| Compound | Space group | Theory | Lowest q = 0 optical phonon frequency ν$_{opt}$ (minus sign if imaginary) [cm-1] |
|---|---|---|---|
| Ti$_{3}$Rh$_{5}$Al$_{4}$ | Pmm2, no. 25 | MACE-MPA-0 (machine-learned potential) | -32.75 |
| ScCa$_{2}$TaO$_{6}$ | Fm$\bar{3}$m, no. 225 | MACE-MPA-0 (machine-learned potential) | -226.1 |
| Mn$_{3}$Fe$_{2}$Ni | I4/mmm, no. 139 | SevenNet-l3i5 (machine-learned potential) | 54.73 |
| PdNiAu$_{6}$ | I4/mmm, no. 139 | PET-OMat-S (machine-learned potential) | 64.63 |
| Rh8Cu | I4/mmm | GFN1-xTB (tight binding) | 95.57 |
| Ti3Co2Ga3 | P-62m | PET-OMat-S (machine-learned potential) | 128.0 |
| SrAl$_{2}$S$_{4}$ | I422, no. 97 | DFT (PBEsol) | 60.92 |
| Nd$_{2}$FeIrO$_{6}$ | P4/mmm, no. 123 | PET-OMat-S (machine-learned potential) | -296.7 |
| Ba$_{2}$CoAgN | P4/mmm, no. 123 | MACE-MPA-0 (machine-learned potential) | 40.98 |
| Cd$_{3}$ZnSe$_{3}$Te | Pm, no. 6 | Stillinger-Weber (force field) | 69.99 |
| La$_{4}$SbAs$_{2}$Te | P2/m, no. 10 | PET-MAD-S 1.6 (machine-learned potential) | 62.01 |
| Hg$_{4}$ZnSe$_{4}$Te | Imm2, no. 44 | SevenNet-l3i5 (machine-learned potential) | 20.54 |